DFT results

Formula & Space group & Case & Theory & Length of the most stretched Zr–Si bond at 0% shear strain [Å] & Length of the most stretched Zr–Si bond at 1.4% shear strain [Å] & Length of the most stretched Zr–Si bond at 3.5% shear strain [Å] & Length of the most stretched Zr–Si bond at 7% shear strain [Å] & Length of the most stretched Zr–Si bond at 10.5% shear strain [Å] & Length of the most stretched Zr–Si bond at 14% shear strain [Å] \\
\hline
orthorhombic Si2Zr & Cmcm & C49 structure, axes c < a < b, in shear on (010) along [001], other stresses relaxed & r2SCAN & 2.821 & 2.837 & 2.862 & 2.912 & 2.973 & 3.063 \\